Calculated properties

Calculations on a 2D sheet of CaFAt [P4/nmm] (1-layer slab) with LDA yield an electron affinity of 2.9 eV.

Calculations on the point defect Zr_La in La₂Zn₃Al₆ [P31m] (1 of 6 replaced) with rev-vdW-DF2 (remark: doubtful: it includes the strain energy of another functional's geometry) yield a substitution energy of 1.4 eV.

Calculations on Hf₂WPt [Cmmm] with r2SCAN yield a density of states within about 0.4 eV of the Fermi level of 0.621 states/eV per atom, a shear modulus (Hill average) of 69.26 GPa, a Young's modulus (Hill average) of 185.3 GPa, a Poisson's ratio (Hill average) of 0.338, a longitudinal speed of sound in a polycrystal of 4.094 km/s and a transverse speed of sound in a polycrystal of 2.026 km/s.

Calculations on TiTa₂Si₂(100) surface [P4/mbm] (film thickness 13.2 Å) with r2SCAN yield a surface energy of 3.0 J/m².

Calculations on the (100) surface of Zr2Sb [I4/mmm] (6.1 Å film) with r²SCAN+SOC (remark: doubtful: it includes the strain energy of another functional's geometry) yield a surface energy of 1.6 J/m².

Calculations on Sn substituting for Zn in zinc-blende ZnS [F-43m] (1 in 16) with PET-OMat-S+D3(BJ) (machine-learned potential) yield a substitution energy of 2.0 eV.

Calculations on the point defect Ag_Cu in CuAl₇ [P4/mmm] (1 of 8 replaced) with PET-OMat-S (machine-learned potential) yield a substitution energy of 0.3 eV.

Calculations on Mg substituting for Zn (site 3 of 3) in CdHg4Zn3S8 [P3m1] (1 in 9) with r²SCAN+SOC yield a substitution energy of -1.5 eV.

Calculations on a 2D sheet of Cu₂MoBr₆ [R3̄] (1-layer slab) with PBEsol+SOC yield a magnetic moment of 0.2 μB per atom.

Calculations on WAlO₄(010) surface [P2₁/c] (film thickness 9.0 Å) with r2SCAN yield a surface energy of 1.2 J/m².

Calculations on Sc₂HfPd₃Ge₃(010) surface [Amm2] (film thickness 17.4 Å) with PBEsol yield a surface energy of 1.9 J/m².

With PBEsol, we obtain for Pt₄NiGa [Cmmm] a density of states within about 0.2 eV of the Fermi level of 0.905 states/eV per atom, a spin polarisation near the Fermi level of -14.87 % and a largest spin moment on one atom of 0.366 μB.

Calculations on a 2D sheet of ZrTi₂SnSe₈ [C2/m] (1-layer slab) with rVV10 yield a density of states within about 0.2 eV of the Fermi level of 0.209 states/eV per atom.

Calculations on the point defect Hg_Tl (site 1 of 2) in AcYTl₂Se₄ [P2/m] (1 of 8 replaced) with r2SCAN (remark: doubtful) yield a net spin moment of the cell of 1 μB.

Calculations on a (001) slab of thallium nickelate (TlNiO₃) [Pnma] (film thickness 7.8 Å) with r2SCAN yield a mean distance to the nearest neighbour of 1.955 Å, a distance between the film's outermost nuclei of 7.026 Å and a shortest distance between two atoms of 1.848 Å.

Calculations on Ti₄CuAl₃(112̄0) surface [R3m] (film thickness 5.7 Å) with HSE03 (remark: doubtful: it includes the strain energy of another functional's geometry) yield a surface energy of 1.5 J/m².

Calculations on Au substituting for Pd in Hf2PdSb3 [P-4m2] (1 in 4) with PBEsol yield a substitution energy of 0.3 eV.

With MACE-MPA-0 (machine-learned potential), we obtain for V substituting for Nb in NbMo7 [P4/mmm] (1 in 4) a substitution energy of -0.1 eV.

Calculations on MnP-type RhSb(001) surface (film thickness 9.5 Å) with HSE06 yield a calculated band gap of 0.0 eV.

With PBEsol, we obtain for the (11-20) surface of Sc3Zr [P-6m2] (4.9 Å film) a work function of 3.1 eV.

With HSE06, we obtain for S substituting for P in SrPdP [P63/mmc] (1 in 8) (remark: doubtful) a density of states within about 0.4 eV of the Fermi level of 0.241 states/eV per atom.

Calculations on the (100) surface of AuCu2SiS4 [I-42m] (13.4 Å film) with HSE06 yield a calculated band gap of 0.0 eV.

Calculations on the neutral point defect Bᵢ in Y₃PdIn₂Al₃ [P31m] (vs. pure elements, 27 atoms/cell) with HSE06 (remark: doubtful: it includes the strain energy of another functional's geometry) yield a formation energy of 1.7 eV.

Calculations on triclinic cupric tungstate(110) surface (film thickness 3.4 Å) with HSE06 (remark: not the ground state) yield a mean distance to the nearest neighbour of 1.802 Å, a distance between the film's outermost nuclei of 4.075 Å and a shortest distance between two atoms of 1.689 Å.

With SCAN+rVV10, we obtain for the (110) surface of MgHfPt2Sb2 [I-42d] (6.7 Å film) (remark: doubtful: it includes the strain energy of another functional's geometry) a surface energy of 1.6 J/m².

With r²SCAN+rVV10, we obtain for the point defect Al_Ga (site 1 of 3) in InGa₂As₃ [Pmm2] (1 of 8 replaced) a calculated widest gap near the Fermi level of 0.633 eV and a calculated gap between filled and empty levels of 0.633 eV.

With PBEsol, we obtain for Co₄NiCu₂ [R3̄m] a volume of 11 Å³ per atom.

Calculations on the point defect Cu_Ge in tungsten digermanide (WGe₂) [I4/mmm] (1 of 18 replaced) with LDA (remark: doubtful: it includes the strain energy of another functional's geometry) yield a substitution energy of 0.7 eV.

Calculations on the point defect Al_Zn in Pd₈Zn₂P [P4/mmm] (1 of 8 replaced) with PBEsol yield a substitution energy of -1.4 eV.

With r2SCAN, we obtain for the (100) surface of InB4Sb5 [Imm2] (3.7 Å film) an ionization energy of 5.1 eV.

With HISS, we obtain for the point defect Si_Sb in Ca₃InNSb₂ [Immm] (1 of 10 replaced) a density of states within about 0.4 eV of the Fermi level of 0.213 states/eV per atom.

Calculations on CaHfN₂(112̄0) surface [R3̄m] (film thickness 11.4 Å) with r2SCAN yield a surface energy of 2.3 J/m².